Calculated properties

Task: estimate the r2SCAN-D4//ωB97X-D3(BJ) result for gaseous MoCl3(PMe3)2⁺ (triplet, cation of: trichlorobis(trimethylphosphine)molybdenum) (remark: the singlet is spin-contaminated, so the true gap is probably about twice this).
Answer: S–T gap E<sub>singlet</sub> − E<sub>triplet</sub> (without ZPVE) 0.36 eV

Q: What does optB88-vdW//rev-vdW-DF2 give for the reaction HCO* → CO* + H* on Ni/Si-terminated NiSi(010) (axes b < a < c) (remark: not checked against measurements)?
A: The ΔE of reaction with adsorbates at infinite separation is 0.32 eV.

Task: estimate the r2SCAN result for amorphous InGaZnO<sub>4</sub> with one O atom replaced by N (charge 0, with N bonded to Ga at 1.91 Å, Ga at 1.95 Å, Zn at 2.08 Å, In at 2.32 Å) (remark: a learned potential made the glass).
Answer: AIM charge q(N) of that atom -1.26 e

Q: What does ωB97M-V//ωB97X-D3(BJ) give for the gas-phase ion-pair formation e⁻ + BH(NMe3) → BH⁻ + NMe3⁺ + e⁻ (remark: not checked against measurements; a ground state's spin is unsure)?
A: The E<sub>th</sub> (thermochemical, 0 K) is 8.64 eV.

Q: What does rev-vdW-DF2 give for the reaction Al(CH3)2F* → Al(CH3)F* + CH3* on Al/Ir-terminated IrAl(110) (remark: this method puts whole depositions too far uphill)?
A: The ΔE of reaction with adsorbates at infinite separation is -0.20 eV.

Q: What does transition-state theory on ωB97M-V//r2SCAN+rVV10 give for the reaction O-[C8H11O2Si]* + MoO2Cl2 → O-MoOCl2(O[C8H11O2Si])* at a full inhibitor layer of trimethoxy(phenyl)silane (bound by SiPh(OMe)3 + H* → SiC8H11O2* + CH4O; 2.1 per nm²), less one molecule per cell, on amorphous SiO2 with 4.1 OH per nm² (1.45 nm² cell, gas at 10 Pa) (remark: not checked against measurements; one patch of a glass that a learned potential made; the reference layer relaxed to a lower form; the slab has a lower form; with estimated vibrations)?
A: The lg(k/s⁻¹) for the reaction starting from the adsorbed state, 400 °C is -1.7.

Q: What does LAK on r2SCAN geometries give for an O atom (bonded to 2 In and 1 Ga; 3.59 Å from the defect) at an O vacancy (charge 0; the missing O was bonded to 4 In; nearest metals In at 1.5 Å, In at 2.1 Å, In at 2.2 Å, In at 2.6 Å and Zn at 3.7 Å) in amorphous phase of In-Ga-Zn-O with 5:1:6 cation stoichiometry (remark: such values missed their lab check; a learned potential made the glass)?
A: The ¹⁷O quadrupolar coupling constant C_Q is 3.17 MHz.

Q: What does DD-PBE0 on HSE06 geometries give for substitutional Al on the La site in hexagonal lanthana (P-3m1) (charge -1, spin 1/2, about Cs symmetry, nucleus: La with 7 O at 2.32 to 2.73 Å, 3.86 Å from the atom with the most spin, mean of 2 alike) (remark: hardly checked against measurements for such a metal; the cell is far too small for this state; the orbital term is left out, and may be large; the isotropic part lacks core polarization)?
A: The ¹³⁹La Fermi contact hyperfine coupling is 21.0 MHz and the axial component T of the ¹³⁹La A-tensor (A∥ = a<sub>iso</sub> + 2T) is -0.35 MHz.

Task: estimate the ωB97X-D3(BJ) result for gaseous SiCpF2⁺ (singlet, rearranged, cation of: (cyclopentadienyl)difluorosilicon).
Answer: distance between the closest pair of silicon and carbon atoms 1.890 Å and distance between the closest pair of silicon and fluorine atoms 1.554 Å

Task: estimate the r2SCAN result for the (411) twin boundary in rutile SnO2 (remark: from thin grains and few k-points, so it can be tenths of an eV off; the two grains' band edges are offset, which narrows the gap; a lower structure may exist).
Answer: highest filled level measured from the bulk valence band maximum 0.51 eV and lowest unoccupied state relative to the bulk CB minimum -0.09 eV

Q: What does r2SCAN+rVV10//rev-vdW-DF2 give for dissociation of adsorbed cyclo[C(CH<sub>2</sub>CH<sub>3</sub>)CH<sub>2</sub>CH<sub>2</sub>CH<sub>2</sub>CH] into cyclo[C(CH<sub>2</sub>CH<sub>3</sub>)CH<sub>2</sub>CH<sub>2</sub>CHCH]* and H* on Ni(111) (remark: the same calculation in rev-vdW-DF2 missed its lab check)?
A: The intrinsic activation energy of the surface step, from the adsorbed reactant is 0.40 eV and the E<sub>TS</sub> − E(gas-phase reactant) is -0.93 eV.

Task: estimate the transition-state theory on rev-vdW-DF2 with r2SCAN+rVV10's prefactor result for a lone C ad-atom directly on GaN(10-10), with no layer in between (remark: the same calculation in r2SCAN+rVV10 missed its lab check on barriers; the adatom is metastable, as it's lower once it enters or rearranges the surface; the prefactor is assumed, and may be tenfold off).
Answer: per-path rate constant for hopping in the lowest-barrier direction at 25 °C 4.7e-30 s⁻¹, per-path rate constant for hopping in the lowest-barrier direction at 100 °C 1.4e-21 s⁻¹, per-path rate constant for hopping in the lowest-barrier direction at 250 °C 6.2e-12 s⁻¹ and per-path rate constant for hopping in the lowest-barrier direction at 400 °C 1.4e-06 s⁻¹

Q: What does r2SCAN+rVV10 give for Lu/F co-substituted rutile TiO<sub>2</sub> (1 Ti-site Lu and 1 O-site F per 8 f.u.) (lowest-energy ordering found, stress-free Imm2 structure, ideal rutile setting with a ≤ b) (remark: this method missed its lab check; undoped rutile TiO2 comes out much too soft)?
A: The soft-mode frequency (E ∥ a) is 164 cm^-1, the soft-mode frequency along the b axis is 164 cm^-1, the frequency of the soft mode polarized along c is 124 cm^-1, the soft-mode fraction of the ionic dielectric constant along a is 0.15, the Δε<sub>soft</sub>/ε<sub>ion</sub> along b is 0.15 and the fractional soft-mode contribution to ε<sub>ion</sub> along c is 0.11.

Q: What does a mean-field microkinetic model on rev-vdW-DF2 (worse than guessing on published processes) give for thermal Ir ALD (CpIr(COD) + H<sub>2</sub>O) on Ir(211) (doses: 10 Pa for 2 s then 100 Pa for 10 s, with 5 s purges, cod: 1,5-cyclooctadiene) (remark: this model missed its lab check; every site acts as a step edge in the model; the model has no sink for the precursor's carbon, so any that stays limits growth; no sign that the precursor is stable; rests on which adsorbates are assumed to crowd each other; the precursor may go on decomposing, so the real window may end far lower; the film may be impure)?
A: The highest temperature of the ALD window, scanned from 50 to 400 °C is 400 °C.

Task: estimate the harmonic transition-state theory on r2SCAN+rVV10//rev-vdW-DF2 result for the reaction MoO(NH3)Cl4* → MoO(NH2)Cl4* + H* on Mo/N-terminated β-Mo2N(001) (remark: the same calculation in rev-vdW-DF2 missed its lab check on barriers; a much lower path may exist).
Answer: log10(k<sub>1</sub>/s⁻¹), forward step, T = 200 °C -8.7, log10(k<sub>1</sub>/s⁻¹), forward step, T = 300 °C -5.2 and log10(k<sub>1</sub>/s⁻¹), forward step, T = 400 °C -2.8

Q: What does HSE06 ΔSCF on r2SCAN+rVV10 geometries give for an O atom (in C5H7O2; bonded to C, and to Mg of the surface; accepting an H bond from O; one of 2 alike) of reacted acetylacetone (enol) (split into C5H7O2 (on Mg) and H (on O)) on bare MgO(100) surface (areal coverage of 0.71 per square nanometer) (remark: not checked against measurements; other products may be lower)?
A: The O 1s BE shift (ref. C-bonded O in Hacac gas) is -1.83 eV.